When a Zn atom (bonded to 4 O; 3.45 Å from the defect) at interstitial H (charge +1; as a hydroxyl; nearest metals Ga at 2.3 Å, Zn at 2.5 Å, Zn at 2.5 Å, Ga at 2.9 Å and Ga at 3.1 Å) in amorphous GaZnO_x (Ga/Zn = 2/1) is calculated with LAK on r²SCAN geometries (remark: such values missed their lab check; a learned potential made the glass), the quadrupole coupling C_Q of ⁶⁷Zn is 5.7 MHz. We ran LAK on r²SCAN geometries on a Zn atom (neighbours O at 1.91, 1.95 and 1.99 Å; H at 1.71 Å; nearest metal Zn at 2.82 Å; 1.71 Å from the defect) at an O vacancy holding two H (charge 0; as two H on metals; the missing O was bonded to 4 Zn; nearest metals Zn at 1.7 Å, Zn at 2.0 Å, Zn at 2.1 Å, Zn at 2.6 Å and In at 3.1 Å) in amorphous InZnO_x (In/Zn = 1/5) (remark: such values missed their lab check; a learned potential made the glass) and found that its quadrupole coupling C_Q of ⁶⁷Zn is 20.0 MHz and its field-gradient asymmetry η is 0.59. We ran r2SCAN meta-GGA on a Zn atom (bonded to 4 O; 3.84 Å from the defect) at an O vacancy holding one H (charge -1; as H on metal; the missing O was bonded to 2 Ga and 1 Zn; nearest metals Ga at 1.4 Å, Ga at 2.0 Å, Zn at 2.0 Å, Ga at 3.3 Å and Ga at 3.5 Å) in amorphous Ga-Zn oxide (Ga:Zn = 1:1) (remark: such values missed their lab check; a learned potential made the glass; metals trap two of the electrons; includes a lasting rearrangement of the glass) and found that its quadrupole coupling C_Q of ⁶⁷Zn is 27.4 MHz and its field-gradient asymmetry η is 0.21. We ran r²SCAN with semicore states on a Zn atom (bonded to 5 O at 1.98 to 2.20 Å) in amorphous In-Ga-Zn oxide (In:Ga:Zn = 2:1:3) (defect-free, quenched sample 4) (remark: such values missed their lab check; a learned potential made the glass) and found that its quadrupole coupling C_Q of ⁶⁷Zn is -12.6 MHz. We ran LAK on r²SCAN geometries on a Zn atom (bonded to 4 O; 3.26 Å from the defect) at interstitial H (charge -1; as a hydroxyl; nearest metals In at 2.2 Å, Zn at 2.3 Å, Zn at 2.3 Å, Zn at 2.5 Å and Zn at 2.8 Å) in amorphous InZnO_x (In/Zn = 1/1) (remark: such values missed their lab check; a learned potential made the glass; it may ionize in a larger cell; metals trap two of the electrons, and in HSE06 such forms are almost never as stable as charge +1) and found that its quadrupole coupling C_Q of ⁶⁷Zn is 22.5 MHz. When a Zn atom (bonded to 4 O; 2.92 Å from the defect) at an O vacancy with one H 3.2 Å away (charge -1; as H on metal; the missing O was bonded to 4 Zn; the metals nearest to the vacant site are Zn at 1.5 Å, Zn at 1.6 Å, Zn at 2.0 Å, Zn at 2.7 Å and Zn at 3.2 Å) in amorphous InZnO_x (In/Zn = 1/3) is calculated with HSE06 on r²SCAN geometries (remark: such values missed their lab check; a learned potential made the glass; it may ionize in a larger cell; metals trap two of the electrons, and in HSE06 such forms are almost never as stable as charge +1), the quadrupole coupling C_Q of ⁶⁷Zn is 17.8 MHz. When a Zn atom (bonded to 4 O; 3.58 Å from the defect) at an O vacancy (charge 0; the missing O was bonded to 2 In and 1 Ga; nearest metals In at 1.5 Å, In at 2.0 Å, Ga at 2.1 Å, Ga at 3.2 Å and Zn at 3.4 Å) in amorphous In-Ga-Zn-O (In:Ga:Zn = 2:1:2) is calculated with r2SCAN meta-GGA (remark: such values missed their lab check; a learned potential made the glass), the quadrupole coupling C_Q of ⁶⁷Zn is -21.4 MHz and the field-gradient asymmetry η is 0.35. When a Zn atom (neighbours O at 1.84, 1.92 and 1.93 Å; nearest metal Zn at 2.79 Å; 2.15 Å from the defect) at an O vacancy (charge +2; the missing O was bonded to 2 In and 2 Zn; nearest metals Zn at 2.2 Å, In at 2.5 Å, Zn at 2.6 Å, In at 2.6 Å and Zn at 3.3 Å) in amorphous InZnO_x (In/Zn = 1/2) is calculated with LAK on r²SCAN geometries (remark: such values missed their lab check; a learned potential made the glass), the quadrupole coupling C_Q of ⁶⁷Zn is 51.0 MHz and the field-gradient asymmetry η is 0.47. We ran LAK on r²SCAN geometries on a Zn atom (bonded to 4 O at 1.90 to 2.02 Å) in amorphous In-Ga-Zn oxide (In:Ga:Zn = 1:1:4) (defect-free, quenched sample 5) (remark: such values missed their lab check; a learned potential made the glass) and found that its quadrupole coupling C_Q of ⁶⁷Zn is 17.9 MHz. When a Zn atom (bonded to 4 O at 1.89 to 2.03 Å) in amorphous Ga-Zn oxide (Ga:Zn = 1:2) (defect-free, quenched sample 4) is calculated with LAK on r²SCAN geometries (remark: such values missed their lab check; a learned potential made the glass), the quadrupole coupling C_Q of ⁶⁷Zn is -22.3 MHz. We ran HSE06 on r²SCAN geometries on a Zn atom (bonded to 4 O; 3.69 Å from the defect) at an O vacancy (charge +2; the missing O was bonded to 2 Ga and 1 Zn; nearest metals Ga at 2.0 Å, Ga at 2.1 Å, Zn at 2.5 Å, Ga at 3.6 Å and Zn at 3.7 Å) in amorphous GaZnO_x (Ga/Zn = 5/1) (remark: such values missed their lab check; a learned potential made the glass) and found that its quadrupole coupling C_Q of ⁶⁷Zn is 45.6 MHz. We ran r²SCAN with semicore states on a Zn atom (bonded to 6 O at 2.07 to 2.21 Å) in amorphous In-Ga-Zn-O (In:Ga:Zn = 2:1:1) (defect-free, melt-quenched sample 8) (remark: such values missed their lab check; a learned potential made the glass) and found that its quadrupole coupling C_Q of ⁶⁷Zn is 7.4 MHz.